NbI2Cl3 (space group P-1, triclinic) was studied in r2SCAN+rVV10, where its crystal density equals 3.99 g/cc, its decomposition energy ΔEd (compound minus competing phases) equals 6 meV atom⁻¹ and its E_coh equals 3.42 eV/atom. SnCdSr (space group Pnma, orthorhombic) was studied in r²SCAN, where its crystal density equals 6.05 g/cc, its decomposition energy ΔEd (compound minus competing phases) equals 5 meV atom⁻¹, its E_coh equals 2.67 eV/atom and its density of states at the Fermi energy equals 0.15 per eV per atom. ZnHfPN (space group R-3m, rhombohedral) was studied in GGA-PBEsol, where its total magnetic moment per atom equals 0.00 μB per atom. PdSeS (space group P21/c) (temperature: 300) was studied in Boltzmann equation in PET-MAD, on a structure that the potential relaxed and DFT didn't, where its MLIP-BTE ⟨κ_lat⟩ at room temperature equals 14.05 W/m·K, its largest eigenvalue of the κl tensor at room temperature (MLIP + BTE) equals 24.32 W/m·K, its lowest directional lattice thermal conductivity at room temperature from the Boltzmann transport equation with a machine-learning interatomic potential equals 0.59 W/m·K, its max-to-min anisotropy ratio of the phonon thermal conductivity at room temperature from BTE calculations with a machine-learned force field equals 41.54, its orientation-averaged phonon thermal conductivity at room temperature excluding phonon-isotope scattering (BTE with MLIP force constants) equals 14.66 W/m·K and its average phonon broadening relative to mode frequency at room temperature from the BTE with a machine-learning force field equals 0.7 %. Pb2Mg2Ba (space group I4/mmm, tetragonal) was studied in r²SCAN, where its hyperbolic bandwidth equals 0.00 eV, its CIELAB chroma equals 2, its lightness L* equals 78, its redness (a*) equals 2, its CIE b* equals 2 and its minimum principal-axis plasma energy ħω_p,min equals 2.41 eV. Within Boltzmann equation in PET-MAD (on a structure that the potential relaxed and DFT didn't), MgGeO2F2 (space group Cmmm, orthorhombic) (temperature: 300) is found to have a cutoff MFP giving half of the total lattice thermal conductivity at room temperature by the BTE with a machine-learned force field of 36.3 nm. Pb2Cs2O3 (space group R3m, rhombohedral) was studied in DD-r2SCANH with spin-orbit coupling, where its DD-r2SCANH minimum direct gap minus fundamental gap equals 0.07 eV. BaH5SB (space group Cm, monoclinic) was studied in r²SCAN, where its computed minimum vertical gap between the valence and conduction bands equals 4.70 eV.